First-principles data

Formula	Space group	Theory	Result
Na4BeCl6	Cc	r2SCAN+rVV10 shifted to the HSE06 gap	long-wavelength index of refraction 1.55; high-frequency dielectric constant ε∞ 2.42; optical constant n at 589 nm 1.57; long-wavelength Δn 0.002; birefringence value (Δn) at λ = 589 nm 0.002; Abbe number Vd 50
AgCdF6	P-1	r2SCAN shifted to the HSE06 gap	long-wavelength index of refraction 2.07; high-frequency dielectric constant ε∞ 4.28; optical constant n at 589 nm 2.34; long-wavelength Δn 0.135; birefringence value (Δn) at λ = 589 nm 0.312; direct optical absorption onset E_onset at 1 μm⁻¹ 1.97 eV